TlGaCl4 in Pnma | r²SCAN+rVV10 | number of electrons in occupied 6s states per Tl atom 2.0 | thallium 6s band centre (filled states only, valence band top at zero) -2.47 eV | number of electrons in occupied 6p states per Tl atom 0.6 | number of electrons in occupied 4s states per Ga atom 0.8 | gallium 4s band centre (filled states only, valence band top at zero) -7.79 eV | number of electrons in occupied 4p states per Ga atom 1.5
La₂Pt₄CuGa₃ in P-4m2 | r2SCAN meta-GGA | number of electrons in occupied 3d states per Cu atom 9.7 | occupied Cu 3d band center relative to the Fermi level -2.79 eV | number of electrons in occupied 4s states per Ga atom 1.2 | occupied Ga 4s band center relative to the Fermi level -6.95 eV | number of electrons in occupied 4p states per Ga atom 2.2 | occupied Ga 4p band center relative to the Fermi level -3.42 eV
CeCuTeS in P2₁/c | r2SCAN meta-GGA | number of electrons in occupied 5d states per Ce atom 1.9 | number of electrons in occupied 4f states per Ce atom 1.2 | cerium 4f band centre (filled states only, valence band top at zero) -0.43 eV | number of electrons in occupied 3d states per Cu atom 9.8 | copper 3d band centre (filled states only, valence band top at zero) -2.69 eV | number of electrons in occupied 5s states per Te atom 1.7
Ni3IrTe8 in C2/m | r²SCAN+rVV10 | number of electrons in occupied 5p states per Te atom 4.2 | occupied Te 5p band center relative to the Fermi level -3.61 eV
Zr5Ir6Zn in Immm | r2SCAN meta-GGA | number of electrons in occupied 4d states per Zr atom 3.0 | occupied Zr 4d band center relative to the Fermi level -3.34 eV | number of electrons in occupied 5d states per Ir atom 8.0 | occupied Ir 5d band center relative to the Fermi level -3.29 eV | number of electrons in occupied 3d states per Zn atom 10 | occupied Zn 3d band center relative to the Fermi level -7.36 eV
La₂PtZn₅ in Cmcm | r2SCAN meta-GGA | number of electrons in occupied 3d states per Zn atom 10 | occupied Zn 3d band center relative to the Fermi level -7.36 eV
CaRh₂In₂ in P4/mbm | r2SCAN meta-GGA | number of electrons in occupied 4d states per Rh atom 8.6 | occupied Rh 4d band center relative to the Fermi level -2.28 eV | number of electrons in occupied 5s states per In atom 1.1 | occupied In 5s band center relative to the Fermi level -6.37 eV | number of electrons in occupied 5p states per In atom 2.2 | occupied In 5p band center relative to the Fermi level -3.22 eV
CsRbHfF₆ in P-31c | r2SCAN meta-GGA | number of electrons in occupied 2p states per F atom 5.6 | fluorine 2p band centre (filled states only, valence band top at zero) -0.84 eV
Rb₃NpGe₂O₈ in C2/m | r²SCAN+U | number of electrons in occupied 4p states per Rb atom 6.0 | rubidium 4p band centre (filled states only, valence band top at zero) -9.56 eV | number of electrons in occupied 6d states per Np atom 1.6 | neptunium 6d band centre (filled states only, valence band top at zero) -3.78 eV | number of electrons in occupied 5f states per Np atom 3.6 | neptunium 5f band centre (filled states only, valence band top at zero) -1.49 eV
BaSrNiGe in R3m | r²SCAN+rVV10 | number of electrons in occupied 4p states per Ge atom 3.8 | occupied Ge 4p band center relative to the Fermi level -2.21 eV
ZnGa₂Al₃ in P-1 | r2SCAN meta-GGA | number of electrons in occupied 3d states per Zn atom 9.9 | occupied Zn 3d band center relative to the Fermi level -7.93 eV | number of electrons in occupied 4s states per Ga atom 1.2 | occupied Ga 4s band center relative to the Fermi level -5.76 eV | number of electrons in occupied 4p states per Ga atom 2.2 | occupied Ga 4p band center relative to the Fermi level -4.52 eV
CrCoNi3 in P21/m | r2SCAN meta-GGA | number of electrons in occupied 3d states per Cr atom 5.1 | occupied Cr 3d band center relative to the Fermi level -2.36 eV | number of electrons in occupied 3d states per Co atom 7.7 | occupied Co 3d band center relative to the Fermi level -2.90 eV | number of electrons in occupied 3d states per Ni atom 8.8 | occupied Ni 3d band center relative to the Fermi level -2.33 eV